Computed values

When MoCl5 adsorbed on a full inhibitor layer of dichlorodimethylsilane (bound by SiMe2Cl2 + H* → SiC2H6Cl* + HCl; 2.8 per nm²) on amorphous SiO<sub>2</sub> with 4.1 OH per 100 Å² of surface (1.45 nm² cell) is calculated with transition-state theory on HSE06-D3(BJ)//r²SCAN+rVV10 (remark: not checked against measurements; one patch of a glass that a learned potential made; the slab has a lower form; with estimated vibrations), the log10 of the molecular desorption rate constant in s⁻¹ at 250 °C is 11.6 and the log10 of the molecular desorption rate constant in s⁻¹ at 400 °C is 12.7. We ran transition-state theory on rev-vdW-DF2//r²SCAN+rVV10 on tetrakis(dimethylamido)hafnium adsorbed on a full inhibitor layer of 2,2,6,6-tetramethyl-3,5-heptanedione (enol) (bound by Hthd → C11H19O2* + ½ H2; 1.9 per nm²), less one molecule per cell, on bare Ru(0001) (1.57 nm² cell) (remark: not checked against measurements; with estimated vibrations) and found that its log10 of the molecular desorption rate constant in s⁻¹ at 150 °C is 11.6.